{"compound": "monoclinic LaCN₂Cl", "space_group": "P2₁/m", "system": "biaxially strained by -1.2% in the (001) plane", "method": "GGA-PBEsol", "lowest optical phonon at the zone centre (negative if imaginary) [cm⁻¹]": 78.61, "mean electronic relative permittivity": 4.920, "long-wavelength refractive index (mean over directions)": 2.218}
{"compound": "hexagonal CuAgCs₂Te₂", "space_group": "P6̄m2", "method": "AM05", "lowest optical phonon at the zone centre (negative if imaginary) [cm⁻¹]": 36.92}
{"compound": "cubic Ba₂YNbO₆ (BYNO)", "space_group": "Fm3̄m", "system": "biaxially strained by +1.6% in the (001) plane", "method": "r²SCAN", "lowest optical phonon at the zone centre (negative if imaginary) [cm⁻¹]": -79.37}
{"compound": "Ta5Mo3N8", "space_group": "Amm2", "method": "MACE-MPA-0 (machine-learned potential)", "lowest optical phonon at the zone centre (negative if imaginary) [cm⁻¹]": -62.88}